Computed values

- Ag_1 on clean GaAs(110): PBEsol (remark: the same calculation in r2SCAN+rVV10 missed its lab check on barriers) minimum activation energy for surface diffusion by hopping 0.089 eV, adatom migration barrier for hopping in the second most favourable direction 0.824 eV
- silica in P4₁2₁2, no. 92, α-cristobalite structure, in tension along [110], other stresses relaxed: r2SCAN (remark: past the first instability in r2SCAN) smallest Christoffel matrix eigenvalue ρv² over all directions at 12.5% tensile strain 23.6 GPa, smallest Christoffel matrix eigenvalue ρv² over all directions at 13.1% tensile strain 18.0 GPa, smallest Christoffel matrix eigenvalue ρv² over all directions at 13.8% tensile strain -21.6 GPa, smallest Christoffel matrix eigenvalue ρv² over all directions at 14.4% tensile strain 22.4 GPa
- Ru₃₆W₅₄C₁₀ as a non-crystalline solid, melt-quenched: PBEsol (remark: a learned potential made the glass) ρ 16.1 g/cc
- SiClI* dissociation to SiCl* and I* on Mo/Si-terminated t-MoSi₂(110): harmonic transition-state theory on r²SCAN+rVV10//rev-vdW-DF2 (remark: the same calculation in rev-vdW-DF2 missed its lab check on barriers; no saddle, as the path falls straight to the products) log10(k_1/s⁻¹), forward step, T = 200 °C 11.4, log10(k_1/s⁻¹), forward step, T = 300 °C 11.6, log10(k_1/s⁻¹), forward step, T = 400 °C 11.8, base-10 logarithm of the per-site reverse rate constant in s⁻¹ at 300 °C and unit coverages 8.4
- amorphous In-Ga-Zn oxide (In:Ga:Zn = 1:4:1), Ga atom (bonded to 5 O; 3.39 Å from the defect) at an O vacancy holding one H (charge +1; as H on metal; the missing O was bonded to 1 In and 2 Ga; nearest metals Ga at 2.1 Å, In at 2.5 Å, Ga at 2.6 Å, Ga at 3.2 Å and Ga at 3.4 Å): r2SCAN (remark: not checked against measurements; a learned potential made the glass; without the cell's charged background, about 0.2 eV higher per unit of positive charge; with the core hole its sign may differ) initial-state Ga 1s core-level shift (CLS) from the mean Ga binding energy in the defect-free film -0.45 eV, initial-state Ga 1s core-level shift (CLS) from the same atom's binding energy in the pristine structure 0.03 eV
- otherwise H-saturated Si(110) surface, band of the umbrella of SiH3 bonded to Si (one mode per cell) at the reacting site after the step SiH3CH3(g) → SiH3* + CH3* (at two bonded surface atoms (bare Si and bare Si)), 1.3 nm² cell: PBEsol (remark: not checked against measurements; the product may have lower forms) infrared intensity per cell for polarization perpendicular to the surface 73 km/mol
- OH-terminated amorphous InGaZnO₄ (6.9 OH nm⁻²), N atom (in C8H20N2OTa; bonded to C and Ta) of the adsorbed product of the step O-Ta(NtBu)(NEt2)2* + H2O → O-Ta(NtBu)(NEt2)(OH)* + HNEt2 (earlier: Ta(NtBu)(NEt2)3 binds at O-H and loses NEt2 as HNEt2), coverage 0.86 per nm²: r²SCAN on r²SCAN+rVV10 geometries (remark: one small patch, and a learned potential made the glass; the surface is metastable, as it has a lower form; the product may have lower forms) ground-state partial charge on N from Bader analysis -1.28 e, atoms-in-molecules (AIM) charge on N with the core vacancy present and its charge counted -1.14 e, Bader electron gain ΔN of the adsorbate in response to core ionization (overestimates the transferred charge) 0.22
- bare (111)-oriented iridium surface, surface Ir atom (bonded to H and 9 Ir; level with the adsorbate-free surface's top heavy atom) beside intact adsorbed SiH2(NEt2)2, coverage 0.63 per nm²: r²SCAN on r²SCAN+rVV10 geometries (remark: at best metastable, as a reacted form is lower) ground-state partial charge on Ir from Bader analysis -0.06 e, atoms-in-molecules (AIM) charge on Ir with the core vacancy present and its charge counted -0.21 e
- simulation model 2 of a non-crystalline SiO₂ layer over non-crystalline InGaZnO₄, O vacancy with added Cl (charge +1; 6.4 Å into the amorphous InGaZnO4 from the interface; nearest its centre are Cl at 0.0 Å, Ga at 2.3 Å and Ga at 2.5 Å) in a stack: PBEsol on HSE06 geometries (remark: atoms' shifts narrowly missed their lab check; one small model of the interface; includes a wider rearrangement of the stack) defect-induced ΔE_B(O 1s) (initial state, one atom 3.4 Å from the defect center, higher of 2 distinct values there) 0.33 eV, defect-induced initial-state O 1s CLS of a single atom at 3.5 Å from the centre of the defect 0.49 eV, defect-induced initial-state O 1s CLS of a single atom at 3.6 Å from the centre of the defect 0.07 eV, defect-induced initial-state Zn 2p CLS of a single atom at 3.6 Å from the centre of the defect 0.55 eV
- reactant complex of the gas-phase protolysis Cu(dmap)2 + CH3CH(CH3)OH → Cu(CH3CH(CH3)O)(dmap) + Hdmap, doublet; Hdmap: 1-dimethylamino-2-propanol, dmap: 1-dimethylamino-2-propoxide: PBE0-D3(BJ)//ωB97X-D3(BJ) (remark: not checked against measurements) ΔH(298 K) relative to separated reactants -51.6 kJ mol⁻¹
- second intermediate in the aqueous cleavage of the Si-N bond of Si(SiH3)2(NH2)-NHSiH3 (a cluster model of silicon-rich nitride) by F⁻, 3 further explicit waters, etchant at 1 mol/L, associative path; at this point: adduct: ωB97M-V/SMD//B3LYP-D4 Si(central)–N(leaving) Wiberg index 0.39, IAO partial charge of the central Si 1.03 e, IAO charge on the leaving N -0.98 e, Si–F Wiberg index for the newly created bond 0.43
- fluorinated (1̄11)-oriented slab of monoclinic HfO₂ with 18.3 × 10¹⁴ fluorine atoms per cm², reaction Hf* + F* + Zn(C2H5)2(g) → Hf(C2H5)* + ZnF(C2H5)(g) at a top Hf atom (originally bonded to 6 F; already out on the surface, 6.3 Å from its lattice site), in a rebuilt form of the surface, 1.31 nm² cell: ωB97M-V//r²SCAN+rVV10 (remark: not checked against measurements; the surface has many rebuilt forms, and lower ones may exist; the surface is metastable, as it has a lower form) ΔE_uptake of the ligand 1.06 eV
- amorphous gallium zinc oxide with an atomic Ga:Zn ratio of 1:5, Zn atom (bonded to 4 O; 3.14 Å from the defect) at an O vacancy with one H 2.5 Å away (charge -1; as H on metal; the missing O was bonded to 1 Ga and 3 Zn; the metals nearest to the vacant site are Ga at 1.6 Å, Zn at 1.6 Å, Zn at 1.7 Å, Zn at 2.5 Å and Ga at 3.2 Å): HSE06 on r²SCAN geometries (remark: such values missed their lab check; a learned potential made the glass; metals trap two of the electrons, and in HSE06 such forms are almost never as stable as charge +1) ⁶⁷Zn C_Q 15.5 MHz
- isolated Al adatom at an Mg-alloyed A-type step edge on Al(111) (Mg in alternate edge sites): r²SCAN+rVV10 (remark: this method missed its lab check on barriers; the adatom is metastable, as it's lower once it enters or rearranges the surface; the added element's arrangement is assumed) upper-terrace diffusion barrier (hopping) 0.091 eV, diffusion barrier for hopping along the lower step edge 0.332 eV, E_hop for descent over the step (from the upper edge) 0.772 eV, Ehrlich-Schwoebel (ES) barrier, hopping mechanism, as descent saddle minus terrace saddle 0.630 eV, activation energy for step descent via the exchange mechanism, starting at the upper edge 0.103 eV, additional step-edge barrier for exchange descent, taken as descent saddle energy minus terrace saddle energy -0.039 eV
- MoO2F2 adsorbed on Mo(110) precovered with 10.7 CO per nm², 1.12 nm² cell: r²SCAN+rVV10//rev-vdW-DF2 (remark: the same calculation in rev-vdW-DF2 missed its lab check on clean surfaces) E_ad (negative = bound) -3.19 eV
- anatase TiO₂(101), bare, reaction SiH(NMe2)3 → SiH(NMe2)2* + NMe2* (dissociative adsorption), 1.16 nm² cell: RPBE//r²SCAN+rVV10 (remark: not checked against measurements) pre-reaction adsorption energy (negative = energetically favorable) 0.72 eV, energy of reaction from isolated reactants to product 0.70 eV, reaction energy from separated reactants to product at the most stable site found 0.40 eV
- wurtzite zinc oxide in P6₃mc, no. 186, Mn_Zn, charge +1, 4 unpaired electrons, no free-carrier scattering, averaged over directions: PBEsol (partly with r²SCAN force constants) + T-matrix and Boltzmann transport (remark: the same calculation in r2SCAN missed its lab check on dopants that give free carriers; the defect's scattering is probably a little low; leaves out scattering by the defect's spin or reorientation; from a small supercell, whose images affect the defect strongly; sensitive to a small gap between the defect's levels) defect concentration at which κ_latt(300 K) is 10% below its defect-free value 2.8e+19 per cm³, defect concentration at which κ_latt(300 K) is 50% below its defect-free value 4.3e+20 per cm³
- beta-Si3N4 in P63/m, Al on Si's site next to Al on Si's site, charge -1, spin 1/2, about Cs symmetry: DD-PBE0 on HSE06 geometries total spin-up minus spin-down population of the Al atoms 0.00 electrons, total spin-up minus spin-down population of the N atoms 0.99 electrons, total spin-up minus spin-down population of the Si atoms 0.01 electrons
- amorphous Ga-Zn oxide (Ga:Zn = 5:1), O atom (bonded to 2 Ga and 1 Zn; 3.30 Å from the defect) at an O vacancy holding two H (charge 0; as two H on metals; the missing O was bonded to 3 Ga; nearest metals Ga at 1.7 Å, Ga at 1.9 Å, Ga at 2.1 Å, Zn at 2.9 Å and Ga at 3.0 Å): r2SCAN (remark: such values missed their lab check; a learned potential made the glass) ¹⁷O quadrupolar coupling constant C_Q 4.62 MHz, EFG tensor asymmetry 0.42
- amorphous In-Ga-Zn-O (In:Ga:Zn = 3:1:2), Ga atom (bonded to 5 O; 3.46 Å from the defect) at interstitial H (charge -1; as a hydroxyl; nearest metals Zn at 2.6 Å, In at 2.8 Å, Ga at 2.8 Å, In at 2.8 Å and Zn at 2.9 Å): LAK on r²SCAN geometries (remark: such values missed their lab check; a learned potential made the glass; it may ionize in a larger cell; metals trap two of the electrons, and in HSE06 such forms are almost never as stable as charge +1) ⁷¹Ga quadrupolar coupling constant C_Q -7.0 MHz
- excess Cd atom dissolved in porous OSG (SiCOH) at two methyl groups per three Si, charge 0, mean over cells' lowest sites: r²SCAN+rVV10 on r²SCAN geometries (remark: not checked against measurements; the glass is a bond-switching model) solution energy with bulk cadmium as the reference state 1.03 eV, solution energy relative to an isolated Cd atom -0.30 eV
- reaction Pt(CH2CHCH2)2* → Pt(CH2CHCH2)(CH2CHCH)* + H* on Si-terminated PtSi(011) (axes b < a < c) precovered with 3.8 CH3 per nm², 1.58 nm² cell: harmonic transition-state theory on RPBE//rev-vdW-DF2 (remark: the barrier may be too high, as the path starts above the reactants' lowest state; the layer rearranges into a higher form than its reference, and a lower one may exist; the barrier may be too low, as DFT didn't follow the whole path; may be too fast, as any rise to the separated fragments isn't counted) log10 of the reactive uptake coefficient at 300 °C, excluding site blocking by the layer -14.6
- O-atom transfer Ru(CO)₃(g) + N₂O(g) → RuO(CO)₃(g) + N₂(g): transition-state theory with Eckart tunneling on ωB97M-V//ωB97X-D3(BJ) (remark: this method missed its lab check on rates; spin-contaminated; overstated, as the saddle lies below the reactants; a far lower saddle may exist) log10 of the high-pressure-limit rate constant (cm³ molecule⁻¹ s⁻¹) at 100 °C -13.0, log10 of the high-pressure-limit rate constant (cm³ molecule⁻¹ s⁻¹) at 200 °C -13.2, log10 of the high-pressure-limit rate constant (cm³ molecule⁻¹ s⁻¹) at 300 °C -13.2, log10 of the high-pressure-limit rate constant (cm³ molecule⁻¹ s⁻¹) at 400 °C -13.2
- 4H-silicon carbide, Mg_Si–B_Si, 4H polytype, charge 0, spin 3/2, on the quasi-cubic site of Si and the quasi-cubic site of Si, about C1 symmetry, nucleus: Mg with 4 C at 2.12 to 2.16 Å, part of the defect, 2.12 Å from the atom with the most spin: HSE06 (remark: the ground state is unsure) Voronoi atomic spin population ρ 0.158 electrons, s-orbital spin population in the atom's PAW sphere -0.009 electrons, integrated p spin density inside the atomic PAW sphere 0.056 electrons, atomic d spin population ρ_d (PAW sphere) 0.020 electrons